Formula	Space group	Functional	Result
LaCdAsSe	P3m1, trigonal	DFT (r2SCAN)	electronic permittivity by r2SCAN 8.96
Ni9AlSi2	P-3m1, trigonal	DFT (r2SCAN)	density 8.00 g/cm³; energy above competing phases 4 meV/atom; cohesive energy 5.00 eV/atom; states at Fermi level 0.61 per eV per atom